DFT-r2SCAN predicts that a sheet of UWO4F4 has an ionization potential (IP) of 8.31 eV. DFT-PBEsol gives a 2D form of Sc2As2STe5 (remark: doubtful) an ionization potential (IP) of 4.80 eV.